r2SCAN+U run on Pr4Co3O10 (space group P21/c) finished: E_form = -2.67 eV atom⁻¹
DFT-r2SCAN run on hcp Ir (space group P63/mmc), no spin finished: E_form = 0.09 eV atom⁻¹
DFT-r2SCAN run on rhombohedral Mn2Cu3Al (space group No. 166) finished: E_form = -0.20 eV atom⁻¹
optB86b-vdW run on rhombohedral BiCdTe (space group No. 166) finished: E_form = -0.16 eV atom⁻¹
DFT-r2SCAN run on tetragonal RhHfO2(BO3) (space group No. 113) finished: E_form = -2.36 eV atom⁻¹
DFT-r2SCAN run on tetragonal Ag3Sn6As (space group No. 81) finished: E_form = 0.07 eV atom⁻¹
r2SCAN+U run on orthorhombic Co3Ir2O7 (space group No. 31) finished: E_form = -1.04 eV atom⁻¹
r2SCAN+U run on monoclinic BaNi2Cl6 (space group No. 14) finished: E_form = -1.64 eV atom⁻¹
DFT-r2SCAN run on cubic TiW2Fe (space group No. 225) finished: E_form = 0.25 eV atom⁻¹
DFT-r2SCAN run on In3C2F (space group P-1) finished: E_form = -0.60 eV atom⁻¹
DFT-r2SCAN run on orthorhombic Zr3Cu5 (space group No. 63) finished: E_form = -0.10 eV atom⁻¹
DFT-r2SCAN run on triclinic Nb2V4O9 (space group No. 1) finished: E_form = -2.59 eV atom⁻¹
DFT-r2SCAN run on monoclinic Cu3SiO5 (space group No. 5) finished: E_form = -1.49 eV atom⁻¹
DFT-r2SCAN run on triclinic NiB8 (space group No. 2) finished: E_form = 0.00 eV atom⁻¹
DFT-r2SCAN run on monoclinic SrSiH6 (space group No. 15) finished: E_form = -0.28 eV atom⁻¹
r2SCAN+U run on orthorhombic TiRuO4 (space group No. 31) finished: E_form = -2.26 eV atom⁻¹
DFT-r2SCAN run on triclinic Cs5CBr4 (space group No. 2) finished: E_form = -1.57 eV atom⁻¹
r2SCAN+rVV10 run on monoclinic PdCrSe3 (space group No. 6) finished: E_form = -0.55 eV atom⁻¹
DFT-r2SCAN run on monoclinic Ga8C (space group No. 14) finished: E_form = 0.05 eV atom⁻¹
DFT-r2SCAN run on BaY2WTe6 (space group P-1) finished: E_form = -1.25 eV atom⁻¹
DFT-r2SCAN run on orthorhombic Mn2Co3Al (space group No. 65) finished: E_form = -0.23 eV atom⁻¹
DFT-r2SCAN run on triclinic Ag2HfTiO5 (space group No. 1) finished: E_form = -2.39 eV atom⁻¹
r2SCAN+U run on tetragonal Cr5Nb2W2O18 (space group No. 113) finished: E_form = -2.49 eV atom⁻¹
r2SCAN+rVV10 run on orthorhombic NiBSb2 (space group No. 63) finished: E_form = 0.20 eV atom⁻¹
r2SCAN+rVV10 run on RuTeS (space group Pmn21) finished: E_form = -0.47 eV atom⁻¹
DFT-r2SCAN run on trigonal SrCr2As2 (space group No. 164) finished: E_form = -0.68 eV atom⁻¹
DFT-r2SCAN run on Pb7C2 (space group P-1) finished: E_form = 0.04 eV atom⁻¹
DFT-r2SCAN run on orthorhombic Mg3B2N4 (space group No. 71) finished: E_form = -0.96 eV atom⁻¹
DFT-r2SCAN run on orthorhombic Li2Cu2O3 (space group No. 71) finished: E_form = -1.28 eV atom⁻¹
HSE06+D3 run on Cd3Se2S (space group Cc) finished: E_form = -0.70 eV atom⁻¹
DFT-r2SCAN run on Al2ZrN3 (space group R3m) finished: E_form = -1.59 eV atom⁻¹
DFT-r2SCAN run on Zr5O3 (space group Cmc21) finished: E_form = -2.20 eV atom⁻¹